Q: What does PBE0-D3(BJ) on r2SCAN+rVV10 geometries give for the reaction C-C + HBr → C-Br + H-C of one molecule with one C-C bond in hydrogenated amorphous carbon (a-C:H) with 36% H (modelled as C96H54) (mean over 2 typical bonds) (remark: the same calculation in r2SCAN+rVV10 missed its lab check on reaction energies; the glass is a bond-switching model; many such bonds gave no path; at some sites the product is barely a minimum)?
A: The reaction energy (from the free gas and the empty glass, negative if favourable) is 1.98 eV.

Task: estimate the RPBE//rev-vdW-DF2 result for *Mo(NH3)Br → *Mo(HBr)(NH2) on β-Mo2N(001) (Mo/N termination) (remark: this method puts whole depositions too far uphill).
Answer: reaction energy (each species adsorbed separately) 1.58 eV

Q: What does rev-vdW-DF2//r2SCAN+rVV10 give for the reaction O-Zr(NEtMe)3* + OH → O-Zr(NEtMe)2(OH)* + NEtMe (ligand's substitution by a radical; following O-H* + Zr(NEtMe)4 → O-Zr(NEtMe)3* + HNEtMe; the grafted Zr is bonded to one O and one OH of the surface) on α-cristobalite SiO2(101) terminated by 4.9 non-geminal single silanol groups per nm² (surface cell area 1.63 nm²) (remark: not checked against measurements)?
A: The reaction energy (from the separated reactants to the separated products) is -1.80 eV.

Q: What does r2SCAN+rVV10//rev-vdW-DF2 give for the reaction Si2H6* → 2 SiH3* on Si-terminated tetragonal MoSi2(112) precovered with 3.6 (Cp) per nm² (1.65 nm² surface supercell) (remark: not checked against measurements; the layer rearranges into a higher form than its reference, and a lower one may exist; the search may have missed a lower arrangement of the layer)?
A: The reaction energy (each species adsorbed separately) is -0.59 eV.

Task: estimate the RPBE//rev-vdW-DF2 result for the reaction Mo(N(CH3)2)2* → Mo(CH3NCH2)(N(CH3)2)* + H* on Si-terminated Mo5Si3(110) (remark: this method puts whole depositions too far uphill).
Answer: reaction energy (each species adsorbed separately) -0.46 eV

Q: What does r2SCAN+rVV10 give for the reaction Zn-O + CH3OH → Zn-OCH3 + H-O of one molecule with one Zn-O bond in a-InGaZnO4 (one Zn–O bond (2.05 Å, chosen for a low saddle-point energy), Zn under attack 4-fold coordinated by O, leaving O shared by 2 Ga and 2 Zn at 99°, 113° and 126° to the bond) (remark: this method missed its lab check on reaction energies; a learned potential made the glass; other bonds change too; the search is unsure in glasses with a metal; the molecule falls apart with no barrier)?
A: The reaction energy (from the free gas and the empty glass, negative if favourable) is 0.55 eV.

Task: estimate the optB88-vdW//rev-vdW-DF2 result for the reaction Ru(CH3CH(CH2)CH3)F4* → Ru(CH3C(CH2)CH3)F4* + H* on Al/Ru-terminated RuAl(110) (remark: this method puts whole depositions too far uphill).
Answer: reaction energy (each species adsorbed separately) -0.44 eV

Task: estimate the rev-vdW-DF2 result for the reaction Hf(NH2)Cp2* → HfCp2* + NH2* on Hf/N-terminated HfN(100) (remark: this method puts whole depositions too far uphill).
Answer: reaction energy (each species adsorbed separately) 0.51 eV

Q: What does r2SCAN+rVV10//rev-vdW-DF2 give for the surface reaction NH3(ads) → NH2(ads) + H(ads) on Cp-covered Ir(111) (1.2 Cp nm⁻²) (1.61 nm² surface supercell) (remark: not checked against measurements)?
A: The reaction energy (each species adsorbed separately) is 0.19 eV.

Task: estimate the r2SCAN+rVV10//rev-vdW-DF2 result for the surface reaction SiCl4_ad → SiCl3_ad + Cl_ad on Si-terminated WSi2(112) (tetragonal phase) in the presence of 2.4 coadsorbed O per nm² (1.24 nm² surface supercell) (remark: not checked against measurements; the layer rearranges into a lower form than its reference; the surface itself rearranges; the layer has a lower arrangement that the search missed).
Answer: reaction energy (each species adsorbed separately) -1.64 eV

Task: estimate the optB88-vdW//rev-vdW-DF2 result for the reaction Al(hfac)(CH3)* → Al(hfac)* + CH3* on Al/Cu-terminated θ-CuAl2(101) (hfac: hexafluoroacetylacetonate) (remark: this method puts whole depositions too far uphill).
Answer: reaction energy (each species adsorbed separately) 0.70 eV

Q: What does r2SCAN+rVV10//rev-vdW-DF2 give for the reaction Ru(C2H5)Cp(CO)2* + H* → RuCp(CO)2* + C2H6* on Ru(10-11) (remark: this method puts whole depositions too far uphill)?
A: The reaction energy (each species adsorbed separately) is -0.76 eV.

Task: estimate the rev-vdW-DF2 on r2SCAN+rVV10 geometries result for the reaction Te-O + HF → Te-F + H-O of one molecule with one Te-O bond in a-TeO2 (attack at the Te of one TeO3 unit, 1.91 Å bond taken as typical, leaving O shared by 2 Te with a bridging angle of 131°) (remark: the same calculation in r2SCAN+rVV10 missed its lab check on reaction energies; a learned potential made the glass; the molecule splits at another bond first; the attacked bond doesn't fully break).
Answer: reaction energy (from the free gas and the empty glass, negative if favourable) -0.29 eV

Q: What does r2SCAN+rVV10 give for the etch step (*Ge)(*GeF)2GeF + H(g) → (*GeF)2GeHF + *Ge• (H• breaking the Ge-Ge back bond) on Ge(110) with one F on each top Ge atom (surface unit cell of 1.36 nm²) (remark: not checked against measurements)?
A: The reaction energy (from the separated reactants to the product) is -1.37 eV.

Q: What does r2SCAN+rVV10//rev-vdW-DF2 give for the reaction Ti(N(CH3)2)2Cl2* + H* → Ti(N(CH3)2)Cl2* + HN(CH3)2* on Si/Ti-terminated Ti5Si3(0001) (remark: this method puts whole depositions too far uphill; run without spin, with rev-vdW-DF2's change with spin added; the program warned about an electronic state)?
A: The reaction energy (each species adsorbed separately) is 0.75 eV.

Task: estimate the r2SCAN+rVV10 result for the reaction O-H* + O-AlEt2* → (O)2AlEt* + C2H6 (later ligand exchange; following O-H* + AlEt3 → O-AlEt2* + C2H6; the grafted Al is bonded to one O and one OH of the surface) on hydroxylated hexagonal La2O3(0001), with 10.0 OH per nm² (1.20 nm² cell) (remark: not checked against measurements; may be largely strain; other bonds change too).
Answer: reaction energy (to the separated products) -0.49 eV, reaction energy (to the adsorbed products, before desorption) -0.78 eV and desorption energy of the gaseous product 0.28 eV

Q: What does RPBE//rev-vdW-DF2 give for the surface reaction CF3C(O)CC(CF)O_ads → CF3C(O)CCO_ads + CF_ads over Rh(100) (remark: not checked against measurements)?
A: The reaction energy (each species adsorbed separately) is -0.45 eV.

Task: estimate the optB88-vdW//rev-vdW-DF2 result for Ni(acac)2 + O → Ni(acac) + CH3C(O)2CHC(CH3)O, all adsorbed on Ni(111) (acac: acetylacetonate) (remark: this method puts whole depositions too far uphill).
Answer: reaction energy (each species adsorbed separately) 1.30 eV

Q: What does HSE06-D3(BJ)//r2SCAN+rVV10 give for the etch step *OH + *OH → *O + H2O(g) (H2O forming from OH and a neighbouring OH; once the site has reacted with 2 HBr) on bare (1-102) surface of α-Al2O3 (1.22 nm² supercell) (remark: not checked against measurements; other bonds change too; the initial surface may have a lower form)?
A: The reaction energy (to the separated products, at the best site found) is 2.73 eV.

Task: estimate the RPBE//rev-vdW-DF2 result for SiH2I2* dissociation to SiH2I* + I* on the Ni/Si termination of NiSi(111), EtCp-precovered at 1.9 nm⁻² (1.54 nm² surface supercell) (remark: not checked against measurements).
Answer: reaction energy (each species adsorbed separately) -1.66 eV

Task: estimate the optB88-vdW//rev-vdW-DF2 result for the surface reaction cyclo[CH(SiCl2)CHCHCHCH]* → cyclo[CH(SiCl)CHCHCHCH]* + Cl* over the Si-terminated (021) facet of C49-phase TiSi2 (axes a < c < b) (remark: not checked against measurements).
Answer: reaction energy (each species adsorbed separately) -0.58 eV

Q: What does RPBE//r2SCAN+rVV10 give for the etch step (*Si)3SiH + OH(g) → (*Si)3Si• + H2O(g) (OH• taking H) on H-terminated Si(111) (one H per surface Si atom) (1.15 nm² supercell) (remark: not checked against measurements)?
A: The reaction energy (from the separated reactants to the separated products) is -1.86 eV, the reaction energy (from the separated reactants to the adsorbed products, before desorption) is -1.84 eV and the desorption energy of the gaseous product is -0.02 eV.

Q: What does r2SCAN+rVV10//rev-vdW-DF2 give for the reaction Al(iPr-amd)(CH3)2* → Al(CH3)2* + iPr-amd* on Co(0001) (iPr-amd: N,N'-diisopropylacetamidinate) (remark: this method puts whole depositions too far uphill)?
A: The reaction energy (each species adsorbed separately) is -0.26 eV.

Q: What does RPBE//rev-vdW-DF2 give for Pt(CH2CHCH2)* → Pt(CH2CCH2)* + H* on Pt(111) (remark: this method puts whole depositions too far uphill)?
A: The reaction energy (each species adsorbed separately) is 0.52 eV.